| formula | space group | system | functional | remark | result |
|---|---|---|---|---|---|
| SnAg<sub>2</sub>STe<sub>2</sub> (100) | Cmc2<sub>1</sub>, no. 36 | film 19.9 angstroms in thickness | rev-vdW-DF2 | - | electron affinity 4.7 eV |
| HfZr2TiSi8 | Amm2 | Ta substituting for Zr, 16.7% Ta | HSE03 | - | density of states within about 0.4 eV of the Fermi level 0.263 states/eV per atom |
| ZnPtSr<sub>2</sub> (010) | P2<sub>1</sub>/m, no. 11 | film 6.6 angstroms in thickness | r2SCAN meta-GGA | - | density of states within about 0.2 eV of the Fermi level 0.447 states/eV per atom |
| PdPt<sub>2</sub>Ge<sub>4</sub> (11-20) | R-3m, no. 166 | film 4.0 angstroms in thickness | HSE06 hybrid DFT | - | density of states within about 0.2 eV of the Fermi level 0.493 states/eV per atom |
| GaZr<sub>2</sub>Y (110) | Cmcm, no. 63 | film 12.5 angstroms in thickness | HSE06 hybrid DFT | - | density of states within about 0.2 eV of the Fermi level 0.738 states/eV per atom |
| PtBaAs<sub>2</sub>O<sub>8</sub> | C2/m, no. 12 | Bi<sub>As</sub>, substitution level 1/6 | DFT (PBEsol) | doubtful: two programs disagree under PBEsol | substitution energy 2.9 eV |
| ordered Mg<sub>0.5</sub>Zn<sub>0.5</sub>WN<sub>2</sub> | Imm2, no. 44 | - | evGW0@r²SCAN | - | theoretical band gap 1.1 eV |
| Cu3Au-type AuAg<sub>3</sub> | - | - | PET-OMat-S (machine-learned potential) | - | volume 18 Å³ per atom |
| ordered Ba<sub>0.5</sub>Sr<sub>0.5</sub> | - | (10-10)-cut slab, ~11 Å thick, outermost Ba replaced by Cs | HSE06 hybrid DFT | - | theoretical band gap 0.0 eV |
| SnTaTi<sub>2</sub> | P4<sub>2</sub>/mmc, no. 131 | Mn<sub>Ti</sub>, substitution level 1/16 | r²SCAN+rVV10 | doubtful: the cells may be in different spin or electronic states, so their differences needn't come from the stated change | density of states within about 0.4 eV of the Fermi level 1.065 states/eV per atom; net spin moment of the cell 8.443 μB |
| Rh<sub>2</sub>HfLa | P4/mmm, no. 123 | - | HSE06 hybrid DFT | - | theoretical band gap 0.0 eV |
| Sn<sub>4</sub>Sc<sub>8</sub>S<sub>15</sub>N | I4/mmm, no. 139 | - | DFT-LDA | doubtful: the average over energy may be far from the value at the Fermi level itself, and can even change the other way | density of states within about 0.4 eV of the Fermi level 0.292 states/eV per atom |